First-principles data

hydroxylated α-cristobalite SiO2(101) (single silanols, 4.9 OH/nm²), band of the bend of OH bonded to Si (the higher in wavenumber of 2 such; one mode per cell) at the reacting site before the step O-Ru(EtCp)* + N2H4 → O-Ru(NHNH2)* + EtCpH (earlier: Ru(EtCp)(dmpd) binds at O-H and loses dmpd as Hdmpd; dmpd = 2,4-dimethylpentadienyl), lateral cell size 1.6 nm²
functional: rev-vdW-DF2
remark: such values missed their lab check in r2SCAN+rVV10
harmonic wavenumber: 1041 cm-1